Simulation summary

Compound  Space group  Case  Theory  Remark  Result
α-cristobalite SiO2(101) with 4.9 single silanols per nm²  -  loss peak (mostly the O-H stretch of OH bonded to Si) in the infrared difference spectrum (after less before, reacting groups only, field normal to the surface, 20 cm-1 line width) of the step O-SiMe3* + InMe3 → O-InMe2* + SiMe4 (earlier: SiMe3(NMe2) binds at O-H and loses NMe2 as HNMe2), 1.6 nm² cell  r2SCAN+rVV10  such values missed their lab check in r2SCAN+rVV10; the product may have lower forms  harmonic frequency 3783 cm⁻¹
amorphous InGaZnO4 with 6.9 OH per nm²  -  band of the symmetric Si-Cl stretch of Cl bonded to Si (the 2nd highest in wavenumber of 3 such; one mode per cell) at the reacting site after the step O-H* + Si2Cl6 → O-Si(SiCl3)Cl2* + HCl (SiCl3 = trichlorosilyl), 1.2 nm² cell  DFT (PBEsol)  such values missed their lab check in r2SCAN+rVV10; one small patch, and a learned potential made the glass; the product may have lower forms  harmonic frequency 438 cm⁻¹
uncovered AlN(10$\bar{1}$0)  -  band of the antisymmetric Al-N stretch of N bonded to three Al and Hf (the 2nd highest in wavenumber of 3 such; one mode per cell) at the reacting site after the step Hf(NMe2)4 → Hf(NMe2)3* + NMe2*, cell area 0.9 nm²  r2SCAN+rVV10  the product may have lower forms  harmonic frequency 721 cm⁻¹; harmonic frequency with H replaced by D 720 cm⁻¹
β-Si3N4(0001) with 6.0 NH2 and 6.0 NH per nm²  -  band of the antisymmetric N-H stretch of NH2 bonded to Hf (one mode per cell) at the reacting site before the step N-Hf(NH2)(NMe2)2* + NH3 → N-Hf(NH2)2(NMe2)* + HNMe2 (earlier: Hf(NMe2)4 binds at N-H and loses NMe2 as HNMe2, then NH3 replaces the grafted group's NMe2 with NH2, releasing HNMe2), 1.5 nm² cell  r2SCAN+rVV10  such values missed their lab check in r2SCAN+rVV10  harmonic frequency 3556 cm⁻¹; anharmonic wavenumber estimated from a Morse potential 3395 cm⁻¹; harmonic frequency with H replaced by D 2618 cm⁻¹
clean Si$_{0.25}$Ge$_{0.75}$(001)-2×1 slab  -  band of the scissor of BH2 bonded to Si (one mode per cell) at the reacting site after the step BH3(g) → BH2* + H* (at the two atoms of one dimer (bare Si and bare Si)), cell area 2.5 nm²  rev-vdW-DF2  the product may have lower forms  harmonic frequency 1064 cm⁻¹
clean W(110) surface  -  band of the symmetric W-F stretch of F bonded to two W (mixed with the W-F stretch of F bonded to Mo and W; one mode per cell) at the reacting site after the step MoF6 → MoF5* + F*, cell area 1.1 nm²  r2SCAN+rVV10  such values missed their lab check in r2SCAN+rVV10; the product may have lower forms  harmonic frequency 454 cm⁻¹
clean, 2×1-reconstructed (001) face of silicon  -  band of the Si-Si stretch of SiH bonded to two Cl and Si (mixed with the symmetric Si-Cl stretch of Cl bonded to Si; motion of the slab's own bonds; one mode per cell) at the reacting site after the step SiH2Cl2(g) → SiHCl2* + H* (at the two atoms of one dimer (bare Si and bare Si)), cell area 2.4 nm²  rev-vdW-DF2  the product may have lower forms  harmonic frequency 432 cm⁻¹
wurtzite GaN  P6$_3$mc  Be interstitial adjacent to Ca at the Ga position, charge +1, C1 but nearly Cs symmetry, local vibrational mode: the 3rd highest of 9 found about its light atoms, mostly of atoms other than the defect's Be  RPBE at r2SCAN's lattice  further local modes may be missing; may lie within the host's longitudinal optical band  harmonic vibrational frequency 742 cm⁻¹
4H-SiC  -  N interstitial adjacent to P at the Si position, 4H polytype, charge +1, C1 symmetry, local vibrational mode: the 3rd highest of 4  HSE06 at r2SCAN's lattice  may lie within the host's longitudinal optical band  harmonic vibrational frequency 1011 cm⁻¹
bare rutile-type TiO$_2$(110)  -  band of the skeletal bend at Ti bonded to six O (mixed with the symmetric Hf-O stretch of O bonded to Hf and two Ti; one mode per cell) at the reacting site after the step HfCl4 → HfCl3* + Cl*, cell area 1.1 nm²  DFT (PBEsol)  such values missed their lab check in r2SCAN+rVV10; the product may have lower forms  harmonic frequency 688 cm⁻¹
monoclinic HfO2  P21/c  Si on Hf's site next to Ti on Hf's site, charge -1, C1 symmetry, local vibrational mode: the highest of 3, mainly a stretch of O-Si  r2SCAN meta-GGA  its lab check passed, but had no case like this  harmonic vibrational frequency 901 cm⁻¹; wavenumber ν̃ in the harmonic approximation (Si-30 replacing Si-28 on the defect's Si site) 891 cm⁻¹; ¹⁸O-labelled mode wavenumber in the harmonic approximation (label replacing one ¹⁶O at 1.64 Å from the Si of the defect) 887 cm⁻¹
monoclinic ZrO$_2$  -  Y at the Zr position adjacent to Si at the Zr position, charge -1, C1 symmetry, local vibrational mode: the 3rd highest of 3, mainly a stretch of O-Si  HSE06 at r2SCAN's lattice  its lab check passed, but had no case like this; may lie within the host's longitudinal optical band  harmonic vibrational frequency 866 cm⁻¹
sphalerite-type CdTe  -  missing Te atom adjacent to P at the Te position, charge +1, Cs symmetry, local vibrational mode: the highest of 4 found about its light atoms, mainly a stretch of Cd-P  r2SCAN meta-GGA  -  harmonic vibrational frequency 335 cm⁻¹; vibrational wavenumber in the harmonic approximation using a cell with 64 sites and a single k point 335 cm⁻¹
clean Mo(110) surface  -  band of the umbrella of CH3 bonded to three Mo (mixed with the antisymmetric deformation of CH3 bonded to three Mo; one mode per cell) at the reacting site after the step InMe3 → InMe2* + Me*, cell area 1.1 nm²  r2SCAN+rVV10  such values missed their lab check in r2SCAN+rVV10; the product may have lower forms  harmonic frequency 1240 cm⁻¹; harmonic frequency with H replaced by D 917 cm⁻¹
Ge-I  -  substitutional N adjacent to substitutional In, at the measured lattice, charge 0, C3v symmetry, local vibrational mode: the highest of 2, 2-fold degenerate  r2SCAN meta-GGA  -  harmonic vibrational frequency 431 cm⁻¹; vibrational wavenumber in the harmonic approximation using a cell with 64 sites and a single k point 432 cm⁻¹; harmonic vibrational frequency with the defect's ¹⁴N replaced by ¹⁵N 417 cm⁻¹
cuprite (Cu$_2$O)  -  H interstitial, charge 0, D2d symmetry, local vibrational mode: the 2nd highest of 2 found about its light atoms, 2-fold degenerate  PBEsol at r2SCAN's lattice  its lab check passed, but had no case like this; may lie within the host's longitudinal optical band  harmonic vibrational frequency 703 cm⁻¹
2H-MoS2  P63/mmc  P on S's site next to a vacancy of Mo, 2H polytype, at the measured lattice, charge -3, C1 but nearly Cs symmetry, local vibrational mode: the 2nd highest of 2, in a phonon gap  HSE06 hybrid DFT  its lab check passed, but had no case like this; the structure may be metastable in r2SCAN  harmonic vibrational frequency 280 cm⁻¹
Ru(0001), with a quarter layer of O in hcp hollows (2×2)  -  band of the rock of CH3 bonded to N (the highest in wavenumber of 3 such; one mode per cell) at the reacting site after the step SiMe3(NMe2) → SiMe3* + NMe2*, cell area 1.0 nm²  rev-vdW-DF2  such values missed their lab check in r2SCAN+rVV10; the product may have lower forms  harmonic frequency 1170 cm⁻¹
zinc-blende GaP  -  S at the P position adjacent to N at the P position, charge +1, Cs symmetry, local vibrational mode: the highest of 3  PBEsol at r2SCAN's lattice  -  vibrational wavenumber in the harmonic approximation using a cell with 64 sites and a single k point 491 cm⁻¹
cubic Y$_2$O$_3$  Ia$\bar{3}$  missing O atom adjacent to Si at the Y position, charge +2, C1 symmetry, local vibrational mode: the highest of 4  PBEsol at r2SCAN's lattice  its lab check passed, but had no case like this  harmonic vibrational frequency 763 cm⁻¹
OH-terminated α-Al$_2$O$_3$(0001) with 15.3 bridging OH nm⁻²  -  band of the Si-O stretch of O bonded to two Al and Si (mixed with the bend of OH bonded to two Al; skeletal bend at Si bonded to three C and O; one mode per cell) at the reacting site before the step O-SiMe3* + Al2Me6 → O-Al2Me5* + SiMe4 (earlier: SiMe3(NMe2) binds at O-H and loses NMe2 as HNMe2), cell area 1.4 nm²  DFT (PBEsol)  such values missed their lab check in r2SCAN+rVV10  harmonic frequency 903 cm⁻¹
2H-WSe$_2$  P6$_3$/mmc  missing Se atom adjacent to O at the Se position, 2H polytype, at the measured lattice, charge 0, C3v symmetry, local vibrational mode: the highest of 2  HSE06 hybrid DFT  -  harmonic vibrational frequency 581 cm⁻¹
MgO  Fm$\bar{3}$m  missing Mg atom adjacent to B at the Mg position, charge -1, Cs symmetry, local vibrational mode: the 2nd highest of 4  RPBE at r2SCAN's lattice  its lab check passed, but had no case like this  harmonic vibrational frequency 1022 cm⁻¹
Ir(111) with fcc-site O at one-quarter-monolayer coverage in a (2×2) arrangement  -  band of the C-C stretch of CH bonded to two C and Ir (mixed with the bend of CH bonded to two C and Ir; the lower in wavenumber of 2 such; one mode per cell) at the reacting site after the step RuCp2 → Ru(C5H5)* + C5H5*, cell area 1.0 nm²  DFT (PBEsol)  such values missed their lab check in r2SCAN+rVV10; the product may have lower forms  harmonic frequency 977 cm⁻¹
zinc-blende SiGe  F-43m  B on Ge's site next to P on Ge's site, an ordered alloy, charge 0, Cs symmetry, local vibrational mode: the 3rd highest of 10  RPBE at r2SCAN's lattice  -  vibrational wavenumber in the harmonic approximation using a cell with 64 sites and a single k point 566 cm⁻¹
clean Au(111) surface  -  band of the symmetric N-C stretch of CH3 bonded to N (one mode per cell) at the reacting site after the step SiMe3(NMe2) → SiMe3* + NMe2*, cell area 1.2 nm²  rev-vdW-DF2  such values missed their lab check in r2SCAN+rVV10; the real surface's full reconstruction is left out; the product may have lower forms  harmonic frequency 891 cm⁻¹
hexagonal La$_2$O$_3$  -  missing La atom adjacent to Si at the La position, charge -2, C1 but nearly Cs symmetry, local vibrational mode: the highest of 5, mainly a stretch of O-Si  PBEsol at r2SCAN's lattice  its lab check passed, but had no case like this  harmonic vibrational frequency 849 cm⁻¹
bare Rh(111)  -  band of the twist of NH2 bonded to N and Rh (mixed with the rock of NH2 bonded to N and Rh; one mode per cell) at the reacting site after the step N2H4 → NHNH2* + H* (N2H4 dissociates at a bond to H), 1.0 nm² cell  r2SCAN+rVV10  such values missed their lab check in r2SCAN+rVV10; the product may have lower forms  harmonic frequency 1222 cm⁻¹; harmonic frequency with H replaced by D 927 cm⁻¹